{"compound": "CmTi2O6", "space_group": "C2/m", "method": "r2SCAN", "bulk modulus [GPa]": 141}
{"compound": "Sn₂MoO₇", "space_group": "P2₁/c, no. 14", "method": "r2SCAN+rVV10", "volume [Å³/atom]": 12.0}
{"compound": "LiSr₂₃Zr₄O₃₂", "space_group": "Cm, no. 8", "method": "PBE0", "remark": "the magnetic order is undecided", "net moment [μB/atom]": 0.02}
{"compound": "LiAlP4", "space_group": "P41", "method": "r2SCAN", "energy of formation [eV/atom]": -0.42}
{"compound": "strontium sulfate", "space_group": "P2₁/c, no. 14", "method": "HSE06, of the electrons alone, at long wavelengths", "birefringence": 0.009, "refractive index": 1.605, "lab value": "SrSO4 (celestine, Pnma): size of the birefringence = 0.009 (at 589 nm, gamma minus alpha); SrSO4 (celestite, Pnma): refractive index = 1.6237 (at 589 nm, anisotropic crystal)"}
{"compound": "TiPd₄Zn₃", "space_group": "P2₁/m, no. 11", "method": "r2SCAN", "volume [Å³/atom]": 14.3}
{"compound": "Ti2CS2", "space_group": "P-3m1", "system": "(0001) surface, slab: large", "method": "the study of adsorption in BEEF-vdW (on RPBE's structures)", "spread of the adsorption energy of H over BEEF-vdW's ensemble [eV]": 0.11}
{"compound": "Ti7Cl16", "space_group": "P21/c", "method": "r2SCAN+U", "shear modulus [GPa]": 10, "Young's modulus [GPa]": 25}
{"compound": "Cu₁₆CdGa₁₅Se₁₆S₁₅At", "space_group": "P1, no. 1", "method": "r2SCANh", "volume [Å³/atom]": 20.6}
{"compound": "Ti₄MoC₅", "space_group": "R3̄m, no. 166", "method": "r2SCAN", "energy of formation [eV/atom]": -0.80}
{"compound": "KCuZnTiSe₃S", "space_group": "P1, no. 1", "method": "r2SCAN", "net moment [μB/atom]": 0.00}
{"compound": "GeAs₂Te₄", "space_group": "Pmn2₁, no. 31", "method": "rev-vdW-DF2", "density [g/cm³]": 6.16, "energy above competing phases [meV/atom]": 3, "lab value": "GeAs2Te4 (trigonal, R-3m): density = 6.26 g/cm³ (X-ray density)"}
{"compound": "SnIrCl5", "space_group": "P21", "method": "r2SCAN", "net moment [μB/atom]": 0.00}
{"compound": "CsTh₂As₃", "space_group": "P6₃/mmc, no. 194", "method": "r2SCAN+rVV10", "volume [Å³/atom]": 32.6}
{"compound": "Pt2AgB", "space_group": "P63/mmc", "method": "r2SCAN", "density [g/cm³]": 15.22, "energy above competing phases [meV/atom]": 59, "cohesive energy [eV/atom]": 5.26, "states at Fermi level [per eV per atom]": 0.54}
{"compound": "KLaMgTeO6", "space_group": "P21/m", "method": "HSEsol", "energy of formation [eV/atom]": -2.37}